Formula  Space group  Case  Theory  Remark  Surface energy [J/m²]
Sc₂Te  Pnma  (301) surface plane  r2SCAN  -  0.93
Hf₄PdC₃  R3̄m  (0001) surface plane  r2SCAN  -  1.68
Zr₂Cu₂Al  Cmmm  (010) surface plane  r2SCAN  -  1.90
ZrNiAs  Pnma  (112) surface plane, ISPIN = 1  r2SCAN  -  1.57
HfZrO  P2₁/c  (122̄) surface plane  r2SCAN  -  2.04
Zr₅Pt₃  P6₃/mcm  (112̄2) surface plane  r2SCAN  -  1.74
Ta₃Ru₅B₂  P4/mbm  (310) surface plane  r2SCAN  -  3.18
CuIn₂AsTe₂  I4̄m2  (116) surface plane  r²SCAN+rVV10  -  0.54
TaB  Cmcm  (041) surface  r2SCAN  -  3.65
Cu4ZnAl5  P-3m1  (01-14) surface  r2SCAN  -  1.25
Ga₂Se₃  P3̄m1  (0001) surface plane  r²SCAN+rVV10  -  0.14
Ag₂CuPTe₄  I4̄  (103) surface plane  r²SCAN+rVV10  -  0.45
PaAu₂  P6/mmm  (101̄1) surface plane  r²SCAN+rVV10  -  1.69
YMg₂Cu₉  P6₃/mmc  (101̄0) surface plane  r2SCAN  -  1.39
hexagonal LiZnSb  P63mc  (10-10) surface  r2SCAN  perhaps lowered by a distortion  0.50
Sc₃TaRu₄  I4/mmm  (116) surface plane  r2SCAN  -  2.46